wurtzite magnesium selenide, (0001) plane strained biaxially by +1% / DFT (PBEsol) / energy relative to the unstrained cell 1.156 meV/atom / mean in-plane stress, positive in tension 0.702 GPa